Relaxed structures from a DFT study of these cases:
- a Ga vacancy with added H near the interface of amorphous HfO2 on amorphous InGaZnO4
- a Ga vacancy near the interface of amorphous HfO2 on amorphous InGaZnO4

They can include metastable forms and reference structures, such as a clean host or a free molecule. Learned potentials proposed many of the starting structures, and made any amorphous part.

A periodic cell (Ga19HHf40In20O160Zn20, charge +1, net moment 1 μB), relaxed in HSE06:
260
Lattice="11 0 0 0 11 0 0 0 26.3517" pbc="T T T"
O 7.973 1.131 0.014
O 6.01 8.527 0.125
In 1.626 9.449 0.308
O 4.264 5.884 0.368
O 5.123 0.254 0.498
Ga 0.717 4.357 0.746
O 3.354 8.425 0.663
O 10.252 5.621 0.8
In 9.627 2.049 1.005
Zn 5.077 2.146 1.127
O 0.065 8 1.23
O 7.704 9.865 1.457
O 7.114 5.478 1.621
Zn 6.816 7.493 1.606
In 4.792 9.71 1.806
Zn 7.221 0.693 1.974
In 1.86 1.119 2.022
O 0.587 2.81 1.967
O 1.701 5.437 1.969
In 9.64 9.505 2.013
O 0.7 10.338 1.973
In 3.505 6.713 2.086
Ga 8.924 5.56 2.159
O 6.599 2.546 2.288
O 3.56 2.283 2.4
O 8.574 7.456 2.449
O 9.143 3.732 2.609
Ga 0.57 6.828 2.609
O 9.148 0.941 2.803
O 5.175 7.873 2.763
Zn 6.107 4.29 2.898
O 3.199 10.596 2.866
Zn 2.936 3.993 2.985
O 1.957 7.857 3.208
O 4.476 5.158 3.314
O 5.854 10.994 3.262
O 10.308 5.949 3.636
Ga 1.727 9.69 3.635
Zn 8.072 2.482 3.796
In 10.911 3.842 3.8
Zn 4.219 1.046 3.906
O 10.044 9.286 4.051
O 1.143 0.577 4.222
O 1.774 4.074 4.517
In 8.771 7.615 4.608
In 10.092 0.296 4.745
In 5.411 7.119 4.676
O 7.172 5.992 4.85
Ga 6.616 10.384 4.808
O 6.677 3.179 4.974
O 6.931 8.629 4.966
O 10.049 2.539 5.171
O 3.509 6.465 5.326
O 8.036 0.44 5.435
O 2.33 9.491 5.381
O 3.606 2.195 5.561
O 5.196 0.061 5.799
In 3.25 4.425 5.875
Zn 5.44 2.066 6.147
Ga 6.957 4.613 6.057
In 1.966 0.543 6.18
Ga 2.772 7.904 6.179
O 9.6 7.493 6.491
O 4.594 8.292 6.706
O 10.983 10.642 6.688
Ga 10.583 3.061 6.868
O 5.302 4.875 6.928
O 10.955 4.804 7.145
Ga 7.962 0.903 7.23
Zn 10.971 8.731 7.161
Ga 4.664 10.048 7.237
O 8.2 4.717 7.385
O 0.984 1.958 7.519
Ga 9.521 5.995 7.525
O 1.552 7.605 7.469
Zn 5.516 6.889 7.638
O 6.622 2.075 7.661
O 2.993 10.589 7.805
O 9.293 2.152 7.859
O 2.79 4.531 7.892
Zn 1.255 5.87 8.341
O 8.662 10.577 8.257
O 5.925 10.389 8.456
O 7.137 7.231 8.608
In 10.564 0.527 8.659
Zn 2.21 2.813 8.72
Ga 4.63 4.353 8.722
O 4.16 2.56 9.092
In 7.925 3.389 9.074
O 10.222 6.534 9.116
In 7.434 9.171 9.147
O 4.496 6.266 9.174
Zn 5.631 1.179 9.277
O 0.365 9.546 9.33
Ga 2.201 9.988 9.374
O 6.208 4.42 9.816
O 3.32 8.795 10.212
O 1.954 0.517 10.293
O 1.869 5.998 10.279
O 7.154 1.876 10.362
In 6.332 6.422 10.447
Ga 3.352 6.981 10.418
O 10.101 1.33 10.528
O 1.731 3.048 10.586
O 9.04 4.25 10.6
Ga 9.67 6.044 10.766
O 8.746 9.552 10.808
O 4.899 0.348 10.939
O 6.158 8.64 10.939
Ga 10.595 9.182 11.001
In 3.425 1.753 11.156
In 8.4 0.627 11.416
Ga 1.549 4.608 11.422
Ga 4.633 9.638 11.354
O 8.05 6.643 11.598
Zn 0.66 1.064 11.706
Zn 6.459 3.039 11.832
O 4.489 6.448 11.828
O 10.531 7.546 11.774
O 4.555 3.192 12.043
O 10.93 5.144 12.08
O 0.039 10.318 12.343
In 9.669 3.448 12.448
In 7.731 8.687 12.496
Ga 4.295 4.867 12.781
O 8.094 2.208 12.922
O 2.461 4.394 13.026
O 3.962 9.272 12.985
O 0.358 2.456 13.128
O 7.686 10.677 13.142
O 2.785 1.093 13.207
O 6.226 4.522 13.244
Zn 7.459 5.964 13.539
O 1.79 6.818 13.471
Hf 10.68 6.582 13.605
Zn 4.801 7.684 13.654
O 9.178 5.082 13.857
O 6.707 7.658 13.887
Hf 2.14 2.67 14.093
O 9.477 8.301 14.086
O 1.373 7.809 14.211
Zn 10.682 10.049 14.165
Zn 3.087 10.388 14.287
O 4.359 5.665 14.562
Hf 7.846 0.987 14.693
H 8.945 8.229 14.89
O 6.315 2.309 15.238
Hf 5.645 4.198 15.223
O 9.589 0.185 15.31
O 1.294 10.214 15.272
O 3.789 2.903 15.516
O 4.471 8.103 15.549
O 9.133 2.626 15.552
O 10.598 6.065 15.614
O 7.264 5.282 15.807
O 1.214 2.285 15.852
O 6.624 10.868 15.899
Hf 9.21 4.563 15.959
O 4.074 10.699 15.994
O 2.129 5.216 16.183
Hf 3.768 6.451 16.442
Hf 4.977 1.341 16.477
Hf 10.502 1.478 16.613
Hf 5.684 9.226 16.68
O 7.373 8.078 16.951
O 5.038 4.897 17.052
Hf 1.154 9.488 17.058
O 2.238 7.685 17.212
O 10.627 8.098 17.241
Hf 2.141 3.432 17.336
O 10.957 4.124 17.292
Hf 0.665 6.241 17.343
O 10.677 10.734 17.737
O 8.551 4.79 17.84
Hf 6.888 6.047 17.904
O 4.889 7.405 17.95
O 6.093 1.599 18.112
O 3.673 2.307 18.112
O 9.426 1.977 18.214
Hf 8.909 8.716 18.195
O 2.438 10.302 18.312
O 1.169 2.128 18.589
O 5.228 9.942 18.57
O 8.025 10.459 18.6
O 2.167 5.144 18.656
Hf 10.029 3.753 19.18
O 10.659 6.011 19.199
O 8.136 7.16 19.2
Hf 3.606 8.605 19.179
Hf 5.318 3.205 19.267
O 6.159 5.019 19.379
Hf 9.732 0.411 19.584
Hf 2.618 0.917 19.648
Hf 6.417 0.29 19.806
O 1.695 7.895 19.771
O 10.015 9.117 19.898
O 6.879 2.463 20.329
O 4.587 1.369 20.354
O 8.735 4.661 20.416
Hf 1.386 5.837 20.38
O 0.631 0.198 20.54
O 9.866 2.181 20.622
O 3.131 10.044 20.655
O 0.467 4.089 20.751
O 4.28 7.608 20.752
O 8.202 0.185 20.946
O 4.284 3.955 20.85
Hf 9.243 6.558 20.874
Hf 0.746 9.199 21.083
O 2.322 2.066 21.374
O 6.046 9.96 21.473
O 0.092 7.048 21.694
Hf 7.571 3.681 21.77
Hf 4.547 5.808 21.828
Hf 0.42 2.291 21.875
O 8.024 7.808 21.862
O 2.466 5.971 22.049
O 6.468 5.347 22.191
Hf 4.202 9.359 22.332
Hf 4.146 2.41 22.368
Hf 7.962 9.758 22.36
O 2.077 8.765 22.606
O 10.154 9.556 22.558
O 8.861 5.499 22.761
O 4.126 0.351 22.877
O 6.192 2.564 22.96
O 8.852 2.829 23.117
O 5.041 7.481 23.159
O 4.098 4.356 23.288
O 0.612 0.85 23.454
O 0.44 3.431 23.545
Hf 1.474 7.056 23.467
Hf 7.235 6.768 23.567
O 8.553 0.109 23.965
O 7.226 8.806 24.069
O 3.206 2.173 24.316
Hf 9.687 4.425 24.305
Hf 10.435 10.422 24.374
Hf 7.469 1.941 24.456
O 3.963 9.405 24.518
O 6.154 0.374 24.618
O 0.056 6.059 24.551
O 2.901 6.469 24.68
Hf 4.143 0.359 24.944
O 5.887 5.971 24.908
O 0.638 8.661 24.94
Hf 1.173 2.084 25.025
O 8.52 6.448 25.141
O 8.053 3.72 25.31
Hf 3.842 4.459 25.256
Hf 4.555 7.53 25.315
O 9.295 9.242 25.802
Hf 7.327 10.047 25.762
O 10.826 0.743 25.934
O 5.306 3.268 25.935
O 10.602 3.303 25.924
Hf 10.145 7.31 25.852
O 2.12 3.751 26.047
O 2.373 0.474 26.193
Zn 6.697 4.747 26.229

A periodic cell (Ga19HHf40In20O160Zn20), relaxed in HSE06:
260
Lattice="11 0 0 0 11 0 0 0 26.3517" pbc="T T T"
O 7.965 1.093 0.024
O 6.027 8.459 0.106
O 4.335 5.791 0.343
In 1.648 9.392 0.298
O 5.162 0.183 0.477
O 3.382 8.364 0.636
Ga 0.783 4.327 0.714
O 10.295 5.584 0.8
In 9.648 2.021 0.975
Zn 5.139 2.098 1.053
O 0.08 7.96 1.227
O 7.694 9.798 1.47
O 7.153 5.424 1.612
Zn 6.863 7.455 1.585
In 4.833 9.646 1.787
Zn 7.253 0.632 1.991
In 1.898 1.075 1.976
O 0.648 2.783 1.952
O 1.749 5.393 1.97
In 3.556 6.655 2.027
In 9.654 9.459 2.003
O 0.74 10.285 1.974
Ga 8.966 5.508 2.15
O 3.603 2.266 2.329
O 6.589 2.467 2.336
O 8.601 7.39 2.469
O 9.172 3.679 2.605
Ga 0.616 6.796 2.596
O 5.214 7.813 2.746
O 9.203 0.878 2.751
O 3.251 10.567 2.831
Zn 6.155 4.237 2.875
Zn 3.009 3.955 3.005
O 2.014 7.816 3.188
O 4.549 5.137 3.33
O 5.867 10.932 3.291
O 10.368 5.902 3.631
Ga 1.806 9.651 3.619
Zn 4.29 1.062 3.816
Zn 8.117 2.431 3.82
In 10.989 3.815 3.756
O 10.054 9.227 4.053
O 1.214 0.539 4.19
O 1.849 4.037 4.538
In 5.471 6.996 4.633
In 8.805 7.543 4.632
In 10.159 0.264 4.673
Ga 6.654 10.31 4.82
O 7.246 5.918 4.924
O 6.75 3.131 5.034
O 6.955 8.549 4.963
O 10.141 2.504 5.116
O 8.085 0.442 5.323
O 3.587 6.437 5.371
O 2.388 9.45 5.38
O 3.662 2.111 5.503
In 3.272 4.417 5.945
O 5.357 10.993 5.938
In 2.069 0.543 6.138
Zn 5.469 2.011 6.155
Ga 7.029 4.542 6.152
Ga 2.853 7.884 6.218
O 9.644 7.434 6.536
O 0.059 10.597 6.589
Ga 10.675 3.047 6.809
O 4.616 8.271 6.819
O 5.349 4.827 6.982
Zn 0.066 8.692 6.978
Ga 7.973 0.92 7.115
O 0.017 4.784 7.137
O 1.564 7.55 7.441
Ga 4.727 10.018 7.355
O 1.065 1.949 7.489
O 8.271 4.66 7.491
Ga 9.584 5.949 7.598
O 6.64 2.023 7.68
O 9.323 2.133 7.709
Zn 5.568 6.849 7.671
O 3.045 10.647 7.817
O 2.82 4.555 7.953
O 8.647 10.52 8.067
Zn 1.313 5.856 8.425
In 10.554 0.448 8.478
O 7.225 7.202 8.582
O 5.869 10.293 8.701
Zn 2.235 2.832 8.767
Ga 4.763 4.308 8.805
O 4.191 2.564 9.094
In 7.532 9.145 9.131
In 8.161 3.269 9.185
Zn 5.709 1.202 9.315
O 4.606 6.198 9.267
O 10.301 6.28 9.266
O 0.472 9.654 9.343
Ga 2.29 10.102 9.423
O 6.419 4.401 9.809
O 3.462 8.825 10.079
O 10.083 1.421 10.204
O 2.034 0.571 10.443
O 7.257 1.83 10.385
O 1.931 6.122 10.423
In 6.478 6.401 10.454
Ga 3.486 7.025 10.47
O 1.711 3.17 10.639
O 8.87 9.501 10.743
Ga 9.673 5.77 10.894
O 6.256 8.569 10.928
O 4.965 0.469 10.989
O 9.07 4.039 10.966
Ga 10.716 9.476 11.045
H 0.923 7.405 11.246
Ga 4.805 9.713 11.171
In 3.485 1.843 11.256
In 8.594 0.648 11.451
Zn 0.569 1.514 11.456
Ga 1.545 4.699 11.593
O 8.214 6.673 11.573
Zn 6.58 3.122 11.794
O 4.652 3.416 11.79
O 4.57 6.516 11.93
O 0.442 7.998 11.854
O 0.003 5.495 12.246
O 10.58 10.841 12.284
In 7.862 8.613 12.49
O 3.952 9.397 12.748
Ga 4.435 4.891 12.85
O 7.361 10.601 12.876
O 8.041 2.127 12.99
O 0.395 2.675 13.094
In 9.542 3.565 13.075
O 2.556 4.463 13.136
O 2.902 1.288 13.273
O 6.326 4.488 13.355
Zn 4.867 7.909 13.473
O 9.59 8.431 13.742
Zn 7.399 6.049 13.911
Hf 10.884 6.966 13.877
O 6.691 7.777 13.947
O 9.25 5.429 14.015
Zn 10.346 10.183 14.096
Zn 3.253 10.473 14.107
Hf 2.098 2.752 14.229
Hf 7.33 0.755 14.474
O 1.909 7.267 14.468
O 4.457 5.593 14.669
O 1.252 8.543 14.731
O 6.052 2.18 15.175
O 9.001 0.269 15.293
O 9.407 2.992 15.329
O 4.344 8.476 15.322
O 0.574 10.966 15.322
Hf 5.664 4.117 15.414
O 3.687 3.021 15.633
O 6.037 10.72 15.706
O 10.654 6.318 15.818
O 7.252 5.333 15.865
O 1.087 2.482 15.971
Hf 3.512 6.779 16.001
O 3.228 10.966 15.952
Hf 9.301 4.793 16.094
Hf 10.346 1.394 16.336
O 2.152 5.339 16.375
Hf 4.637 1.257 16.484
Hf 5.81 8.929 16.644
Hf 1.224 9.769 16.79
O 7.498 7.949 16.969
O 2.357 7.932 17.309
O 5.555 4.162 17.406
O 10.976 4.38 17.421
O 5.027 7.007 17.366
O 10.774 8.314 17.358
Hf 2.009 3.553 17.47
Hf 0.747 6.473 17.567
O 10.694 10.848 17.724
O 8.475 4.71 17.923
Hf 6.805 5.956 18.045
O 5.857 1.351 18.077
O 9.451 2.023 18.081
O 3.5 2.256 18.15
Hf 8.963 8.671 18.235
O 5.15 9.653 18.422
O 2.3 10.417 18.359
O 7.989 10.406 18.517
O 2.139 5.222 18.819
O 1.088 2.4 18.901
Hf 3.389 8.685 19.149
Hf 5.251 3.165 19.193
Hf 10.004 3.749 19.164
O 10.599 6.096 19.295
O 8.102 7.137 19.253
Hf 9.688 0.459 19.481
Hf 2.503 1.007 19.678
O 5.821 5.272 19.656
Hf 6.355 0.216 19.754
O 1.562 7.859 19.787
O 9.955 9.153 19.951
O 6.851 2.455 20.191
O 4.531 1.292 20.343
O 8.664 4.659 20.412
Hf 1.332 5.81 20.521
O 0.52 0.248 20.568
O 9.727 2.195 20.596
O 4.253 7.625 20.602
O 3.001 10.011 20.647
O 4.165 3.82 20.784
O 8.13 0.163 20.878
O 0.321 4.132 20.896
Hf 9.231 6.52 20.909
Hf 0.687 9.222 21.103
O 6.005 9.903 21.41
O 2.255 2.028 21.48
Hf 4.674 5.727 21.53
Hf 7.6 3.557 21.718
O 0.08 7.052 21.796
Hf 0.323 2.258 21.86
O 8.002 7.793 21.866
O 2.57 6.009 22.044
O 6.508 5.23 22.214
Hf 4.133 2.354 22.331
Hf 4.185 9.269 22.278
Hf 7.942 9.749 22.331
O 2.061 8.757 22.612
O 10.116 9.55 22.576
O 8.89 5.486 22.787
O 4.102 0.267 22.855
O 6.218 2.46 22.893
O 8.872 2.777 23.122
O 5.075 7.415 23.053
O 4.15 4.297 23.193
O 0.574 0.822 23.458
Hf 7.231 6.721 23.532
Hf 1.517 7.039 23.471
O 0.446 3.387 23.555
O 8.534 0.092 23.97
O 7.214 8.787 24.055
O 3.245 2.13 24.318
Hf 9.717 4.389 24.29
Hf 10.412 10.403 24.39
Hf 7.44 1.929 24.468
O 3.989 9.319 24.479
O 6.149 0.338 24.6
O 0.084 6.024 24.561
O 2.93 6.405 24.694
Hf 4.149 0.283 24.899
O 5.89 5.903 24.86
O 0.638 8.633 24.939
Hf 1.195 2.055 24.999
Hf 3.909 4.39 25.151
O 8.508 6.445 25.155
O 8.101 3.686 25.323
Hf 4.583 7.463 25.259
O 5.409 3.185 25.839
Hf 10.152 7.269 25.841
O 9.297 9.22 25.825
Hf 7.315 10.009 25.751
O 10.848 0.722 25.949
O 10.644 3.276 25.926
O 2.17 3.726 25.998
O 2.398 0.407 26.172
Zn 6.731 4.739 26.203

A periodic cell (Ga19HHf40In20O160Zn20), relaxed in HSE06:
260
Lattice="11 0 0 0 11 0 0 0 26.3517" pbc="T T T"
O 7.973 1.125 0.015
O 6.036 8.492 0.111
O 4.34 5.831 0.335
In 1.657 9.415 0.313
O 5.169 0.21 0.479
O 3.394 8.392 0.638
Ga 0.764 4.342 0.724
O 10.286 5.601 0.796
In 9.646 2.034 0.987
Zn 5.127 2.125 1.069
O 0.089 7.974 1.232
O 7.709 9.836 1.463
O 7.153 5.442 1.612
Zn 6.855 7.466 1.589
In 4.835 9.671 1.793
Zn 7.249 0.66 1.989
In 1.891 1.093 1.993
O 0.635 2.798 1.96
O 1.748 5.412 1.964
In 3.559 6.677 2.029
In 9.656 9.47 2.014
O 0.736 10.302 1.983
Ga 8.964 5.53 2.155
O 3.594 2.278 2.347
O 6.596 2.494 2.322
O 8.597 7.415 2.47
O 9.168 3.702 2.619
Ga 0.621 6.808 2.604
O 9.198 0.906 2.77
O 5.216 7.836 2.753
O 3.245 10.581 2.839
Zn 6.162 4.256 2.902
Zn 3.001 3.977 3.006
O 2.017 7.832 3.19
O 4.542 5.154 3.312
O 5.869 10.956 3.291
O 10.364 5.922 3.632
Ga 1.799 9.664 3.628
Zn 4.275 1.064 3.838
Zn 8.107 2.44 3.821
In 10.972 3.824 3.775
O 10.049 9.245 4.061
O 1.2 0.546 4.208
O 1.835 4.061 4.535
In 5.463 7.028 4.647
In 8.799 7.56 4.639
In 10.146 0.275 4.696
Ga 6.644 10.336 4.83
O 7.234 5.937 4.921
O 6.734 3.157 5.014
O 6.955 8.576 4.97
O 10.14 2.519 5.153
O 8.073 0.469 5.337
O 3.578 6.434 5.364
O 2.376 9.453 5.385
O 3.641 2.126 5.51
O 5.304 -0.001 5.916
In 3.268 4.411 5.942
In 2.044 0.543 6.159
Zn 5.449 2.026 6.155
Ga 7.028 4.554 6.151
Ga 2.837 7.878 6.212
O 9.639 7.445 6.535
O 0.044 10.594 6.623
Ga 10.677 3.061 6.847
O 4.611 8.269 6.793
O 5.347 4.825 6.974
Zn 0.056 8.683 7.029
Ga 7.979 0.967 7.129
O 0.002 4.795 7.206
Ga 4.681 10.022 7.335
O 1.058 1.943 7.513
O 8.277 4.674 7.481
O 1.574 7.553 7.462
Ga 9.563 5.986 7.637
O 6.624 2.041 7.655
Zn 5.529 6.832 7.661
O 9.332 2.151 7.764
O 2.991 10.607 7.831
O 2.825 4.533 7.943
O 8.621 10.546 8.073
Zn 1.296 5.848 8.441
In 10.537 0.436 8.513
O 7.21 7.192 8.546
O 5.82 10.294 8.683
Zn 2.245 2.83 8.773
Ga 4.77 4.277 8.795
O 4.2 2.529 9.064
In 7.478 9.143 9.069
In 8.243 3.361 9.235
Zn 5.745 1.215 9.303
O 4.609 6.164 9.263
O 10.277 6.415 9.269
O 0.404 9.575 9.37
Ga 2.229 10 9.42
O 6.434 4.383 9.797
O 3.424 8.739 10.05
O 10.134 1.39 10.266
O 7.314 1.857 10.352
O 1.955 5.941 10.379
In 6.483 6.375 10.417
O 2.08 0.413 10.527
Ga 3.438 6.942 10.462
O 1.744 3.029 10.661
O 8.749 9.515 10.708
O 9.195 4.218 10.916
O 6.197 8.53 10.896
O 5.041 0.44 10.989
Ga 9.82 6.037 11.007
Ga 10.585 9.263 11.023
Ga 4.753 9.688 11.103
In 3.512 1.77 11.248
In 8.593 0.62 11.425
Zn 0.621 1.317 11.518
Ga 1.593 4.58 11.584
O 4.674 3.376 11.716
O 8.123 6.646 11.66
Zn 6.59 3.099 11.771
O 4.525 6.447 11.923
O 10.665 7.685 11.907
O 10.571 10.642 12.274
O 0.099 5.288 12.386
In 7.756 8.609 12.446
O 3.935 9.359 12.692
Ga 4.433 4.808 12.826
O 8.097 2.147 12.948
In 9.646 3.578 12.947
O 7.41 10.6 12.902
O 0.402 2.477 13.138
O 2.595 4.306 13.14
O 3.005 1.217 13.291
O 6.308 4.43 13.355
Zn 4.819 7.832 13.386
Zn 7.386 6.006 13.803
Hf 10.888 6.878 13.855
O 9.235 5.4 13.998
O 6.643 7.75 13.958
O 9.386 8.419 14.149
Zn 10.338 10.208 14.107
Zn 3.383 10.409 14.136
Hf 2.117 2.634 14.238
O 1.901 7.189 14.361
Hf 7.365 0.823 14.454
O 4.437 5.552 14.627
O 1.198 8.444 14.636
H 8.841 8.372 14.968
O 6.084 2.203 15.215
O 4.286 8.48 15.221
O 8.996 0.265 15.306
O 9.422 2.942 15.321
Hf 5.664 4.126 15.425
O 0.562 10.934 15.366
O 5.987 10.754 15.591
O 3.682 2.984 15.678
O 10.653 6.282 15.812
O 7.27 5.315 15.856
O 1.095 2.435 15.997
Hf 3.553 6.773 15.951
O 3.215 10.96 15.967
Hf 9.308 4.749 16.057
Hf 10.341 1.392 16.348
O 2.197 5.337 16.374
Hf 4.658 1.229 16.503
Hf 5.879 8.909 16.45
O 7.803 8.443 16.572
Hf 1.257 9.753 16.804
O 5.261 6.907 17.109
O 2.431 7.924 17.289
O 10.855 8.294 17.331
O 5.573 4.077 17.427
O 0.006 4.364 17.398
Hf 2.026 3.529 17.462
Hf 0.788 6.447 17.534
O 10.564 10.74 17.758
O 8.49 4.63 17.888
O 5.84 1.293 18.127
O 9.491 2.066 18.085
Hf 6.806 5.81 18.063
Hf 9.031 8.832 18.111
O 3.502 2.243 18.195
O 5.105 9.501 18.198
O 2.247 10.439 18.381
O 8.025 10.511 18.669
O 2.155 5.199 18.816
O 1.087 2.367 18.907
O 8.072 7.202 18.97
Hf 3.428 8.73 19.14
Hf 5.22 3.149 19.234
Hf 10.027 3.84 19.168
O 10.634 6.07 19.246
Hf 9.686 0.59 19.496
Hf 2.507 1.021 19.709
O 5.803 5.241 19.661
O 1.589 7.868 19.774
Hf 6.451 0.354 19.879
O 9.897 8.791 20.025
O 6.889 2.486 20.194
O 8.639 4.807 20.348
O 4.556 1.354 20.4
Hf 1.355 5.833 20.512
O 0.456 0.191 20.555
O 9.708 2.317 20.609
O 4.283 7.629 20.57
O 3.102 10.066 20.622
Hf 9.231 6.723 20.747
O 4.128 3.849 20.807
O 0.354 4.16 20.901
O 8.223 0.248 20.994
Hf 0.635 9.167 21.093
O 6.043 9.966 21.412
O 2.234 2.017 21.507
Hf 4.663 5.755 21.552
Hf 7.684 3.651 21.719
O 0.084 7.048 21.785
O 7.925 7.805 21.812
Hf 0.308 2.326 21.9
O 2.578 6.037 22.047
O 6.494 5.247 22.215
Hf 4.199 9.311 22.277
Hf 4.139 2.391 22.356
Hf 7.963 9.755 22.353
O 2.063 8.786 22.57
O 10.106 9.522 22.598
O 8.881 5.475 22.746
O 4.121 0.298 22.866
O 6.26 2.509 22.866
O 5.069 7.447 23.043
O 8.93 2.802 23.118
O 4.152 4.326 23.217
O 0.554 0.857 23.468
Hf 7.254 6.718 23.509
Hf 1.528 7.071 23.47
O 0.477 3.438 23.572
O 8.551 0.101 23.987
O 7.242 8.791 24.06
O 3.24 2.148 24.329
Hf 9.71 4.45 24.295
Hf 7.471 1.946 24.437
Hf 10.429 10.418 24.401
O 3.991 9.348 24.474
O 6.162 0.367 24.596
O 0.11 6.054 24.564
O 2.938 6.443 24.692
Hf 4.158 0.31 24.912
O 5.92 5.953 24.863
O 0.659 8.66 24.941
Hf 1.192 2.075 25.015
O 8.557 6.433 25.116
Hf 3.886 4.425 25.173
O 8.075 3.719 25.284
Hf 4.602 7.495 25.254
Hf 10.17 7.293 25.843
O 9.307 9.23 25.828
Hf 7.33 10.038 25.753
O 5.372 3.23 25.868
O 10.627 3.289 25.928
O 10.856 0.729 25.963
O 2.158 3.745 26.013
O 2.403 0.43 26.181
Zn 6.714 4.747 26.208
